PBEsol on r2SCAN geometries run on amorphous W4N with one W atom replaced by V, mean value over the sites sampled (remark: not checked against measurements; a learned potential made the glass; some hops differ from the host atom's; sites were chosen for an easy hop of the host's atom) finished: binding energy with an adjacent tungsten vacancy, positive when binding is favorable = -0.13 eV, vacancy-assisted diffusion activation energy measured from the W self-diffusion value (difference of migration barriers, less the binding to the vacancy) = 0.01 eV